DFT results

monoclinic ZrO2(-111), hydroxylated (4.5 bridging OH per nm²), reaction O-H* + Ru(tmm)(CO)3 → O-Ru(CO)3(tmm·H)* (Ru(tmm)(CO)3 = tricarbonyl(trimethylenemethane)ruthenium) at a full inhibitor layer of acetylacetone (enol) (bound by Hacac + OH* → C5H7O2* + H2O; 3.0 per nm²), 1.33 nm² periodic slab, gas held at 10 Pa; transition-state theory on r2SCAN+rVV10 (remark: not checked against measurements; from a constrained structure, not a true saddle; with estimated vibrations); activation energy for reaction out of the adsorbed state from the Arrhenius equation at 250 °C: 3.38 eV; log10(ν / s⁻¹) of the reaction out of the adsorbed state at 250 °C: 13.2; base-10 logarithm of the unimolecular rate constant from the adsorbed state in s⁻¹ at 250 °C: -19.3; log10 γ (γ = reaction probability per collision) at 250 °C: -33.4
clean (001) surface of monoclinic WO3, ordered monolayer of the carboxylic acid C13H26O2 (R-COOH → RCOO* + H*, R = dodecyl, H* on a surface anion), coverage 1.84 molecules nm⁻², 1 per surface cell; rev-vdW-DF2 (remark: protons moved, so the layer isn't quite the equation's product); total number of gauche linkages in the tails: 0 per cell; mean number of adsorbate–substrate bonds: 1 per molecule; bond length between the molecule's anchoring O atom and the substrate W: 2.17 Å
La on Mo's site in free-standing monolayer 2H-MoS2; r2SCAN+rVV10 (remark: a lower bound, as the guest's own compounds aren't counted; not checked against measurements); formation energy when neutral (Mo-rich, with La from double-hcp La): 2.39 eV; formation energy when neutral (S-rich, with La from double-hcp La): -0.39 eV
(NH2 + H)/Si(100)-(2×1) with one pair on every dimer and all pairs oriented alike along the row, band of the bend of NH bonded to Mo and Si (the higher in wavenumber of 2 such; one mode per cell) at the reacting site after the step N-H* + MoO2Cl2 → N-MoO2Cl* + HCl, simulation cell of 1.2 nm²; rev-vdW-DF2 (remark: not checked against measurements; the product may have lower forms); infrared intensity per cell for polarization perpendicular to the surface: 16 km/mol
perovskite-structured BaZrO3, C2/m phase, (111) film, biaxial strain of 0%; HSE06 on r2SCAN+rVV10 geometries (remark: not checked against measurements; its symmetry isn't settled); computed band gap Eg: 4.75 eV
pristine Ru(0001), reaction CoCp2 → Co(C5H5)* + C5H5* (CoCp2 = bis(cyclopentadienyl)cobalt), supercell area of 1.01 nm²; rev-vdW-DF2//r2SCAN+rVV10 (remark: not checked against measurements); adsorbed-product state energy with respect to the isolated reactants: -4.06 eV
InF3(01-12) slab, top In atom (originally bonded to 6 F) carrying 3 Cl (the surface has 3 F fewer), cell area 1.17 nm²; r2SCAN+rVV10 (remark: a state may be metastable); Bader charge q of the indium atom: 1.99 e; summed ligand Bader charge: -1.71 e; Δz of the In atom (positive outward): 0.52 Å; bond length from the In atom to its nearest bonded surface atom: 2.09 Å; Nb(In–surface), remaining: 3
reaction 3 Rh(CH2CHCH2)3(g) + 8 SiH3Cl(g) → Rh3Si4(s) + 9 CH3CHCH2(g) + 4 SiCl2(g) + 15/2 H2(g); rev-vdW-DF2 (remark: this method missed its lab check, putting depositions too far uphill); ΔE_elec of reaction: -6.22 eV; reaction free energy ΔG(T = 200 °C, pi = 1 bar for each gas): -13.01 eV; reaction free energy ΔG(T = 300 °C, pi = 1 bar for each gas): -14.43 eV; reaction free energy ΔG(T = 400 °C, pi = 1 bar for each gas): -15.84 eV
Au2GaMg in #194; r2SCAN + spin-orbit coupling + Boltzmann transport (remark: the same calculation in r2SCAN missed its lab check); electrical resistivity due to phonon scattering at 373 K, current along a: 9.45 μΩ-cm; ρc(373 K), phonon-limited: 26.5 μΩ-cm; average electrical resistivity over crystal directions at 373 K, phonon scattering only: 12.0 μΩ-cm
Au(100) slab, initially bare, with Br surface coverage of 11.9 atoms per square nanometre, removal of one surface atom as AuBr3(g), cell area 1.34 nm²; RPBE//r2SCAN+rVV10 (remark: not checked against measurements; a rebuilt layer, which a real surface needn't reach; an upper bound); energy cost of removal at the easiest site found, with any ligands abstracted from the surface: 0.28 eV
gas-phase dissociative electron attachment e⁻ + GaMe2(SiCl3) → GaMe2⁻ + SiCl3; PBE0-D3(BJ)//ωB97X-D3(BJ) (remark: not checked against measurements); thermodynamic threshold (T = 0 K): 2.15 eV
molybdenum in #229, off-center N_Mo; RPBE + defect scattering theory; Δρ0/c in the dilute limit: 7.88 μΩ cm per at.%
aqueous cleavage of the Si-O bond of Si(OSi(OH)3)F2-OSi(OH)3 (a cluster model of SiO2) by water, model with 3 extra explicit waters, reacting associatively in pure water; PBE0-D3(BJ)/SMD//B3LYP-D4 (remark: this method missed its lab check; in ωB97M-V/SMD it lies below a neighboring minimum, so is no barrier from that side); Gibbs free energy of the second transition state (H transfer) relative to the separated reactants at 25 °C: 20.9 kJ mol⁻¹
clean, distorted cubic TaN(100) surface, F atom (bonded to C; one of 6 alike) of intact adsorbed hexafluoroacetylacetone (enol), surface coverage 0.65 nm⁻²; r2SCAN ΔSCF on r2SCAN+rVV10 geometries (remark: not checked against measurements; the thin slab distorts; the surface is metastable, as it has a lower form; the slab is probably too thin, so it may be 0.4 eV off); core-level F 1s binding-energy shift (relative to F bonded to C in gaseous Hhfac, 1.34 Å from its heavy neighbour, after adding the adsorbate-free surface's work function): -2.80 eV; initial-state part of the F 1s shift (relative to F bonded to C in gaseous Hhfac, 1.34 Å from its heavy neighbour, after adding the adsorbate-free surface's work function): -0.96 eV; final-state (screening) part of the F 1s shift (relative to F bonded to C in gaseous Hhfac, 1.34 Å from its heavy neighbour, after adding the adsorbate-free surface's work function): -1.84 eV
m-HfO2 (121) twin boundary; r2SCAN; maximum interstitial hole radius (hole center to nearest nucleus): 2.24 Å
Ta2O5 with an amorphous structure, one N2 molecule, one amorphous cell, at its Ta5O5 ring bottleneck, nearest atom 1.58 Å from the center in the gas-free matrix, minimum penetrant–matrix distance N–O 2.21 Å; r2SCAN on r2SCAN+rVV10 geometries (remark: not checked against measurements; a learned potential made the glass; bonds of the glass change); permeation barrier (highest point on the lowest-barrier path through the glass, relative to the free gas): 4.18 eV; Ea for diffusion (highest transition state on the easiest route through the glass vs. the most stable site): 3.14 eV